DFT results

With r2SCAN, we obtain for the (100) surface of Ta3Mo5 (I4/mmm) (11.2 Å film) a work function Φ of 4.6 eV. Calculations on a (100)-oriented film of HfCuSi2 (~7 Å thick) with HSE06 yield a work function Φ of 4.4 eV. Calculations on the trigonal PdNi2 (10-11) surface (P-3m1) (slab thickness = 8.8 Å) with r2SCAN+rVV10 yield a work function Φ of 4.7 eV. Calculations on the tetragonal Sc2NiGa (110) surface (P4/mmm) (slab thickness = 4.5 Å) with HSE06 yield a work function Φ of 3.6 eV. With PBEsol+SOC, we obtain for a (001)-oriented film of ThN (thorium nitride) (~13 Å thick) a work function Φ of 1.8 eV. Calculations on the orthorhombic CaLa5Au6 (100) surface (Immm) (slab thickness = 7.9 Å) with PBEsol yield a work function Φ of 2.9 eV. With r2SCAN+SOC, we obtain for the tetragonal Ag3Cu7 (110) surface (P4mm) (slab thickness = 7.7 Å) a work function Φ of 4.4 eV. Calculations on the orthorhombic ZrNiGe (001) surface (Pnma) (slab thickness = 14.6 Å) with r2SCAN+rVV10 yield a work function Φ of 3.5 eV. With PBEsol, we obtain for the (010) surface of Pd4BiAs3 (Imm2) (12.0 Å film) a work function Φ of 5.0 eV. Calculations on the tetragonal Ti2RuAu (110) surface (P4/mmm) (slab thickness = 10.7 Å) with HSE06 yield a work function Φ of 4.4 eV. Calculations on the (100) surface of Ti4Fe (I4/m) (10.6 Å film) with HSE06 yield a work function Φ of 3.8 eV. Calculations on the monoclinic Pd2NiAu3Sn6 (110) surface (C2/m) (slab thickness = 12.1 Å) with r2SCAN yield a work function Φ of 4.4 eV.